Calculated properties

Crystal & System & Method & Remark & Energy relative to 0.75 rock-salt MgO + 0.25 rock-salt CaO [meV per formula unit] \\
\hline
MgO/CaO superlattice (rock salt, (001) orientation) & 3:1 cation layers per repeat, no external stress & DFT (PBEsol) & not checked against measurements & 198.4 \\
rock-salt MgO with 4 Ca for Mg in 16 formula units & one quasi-random cell, stress-free & DFT-LDA & not checked against measurements & 156.4 \\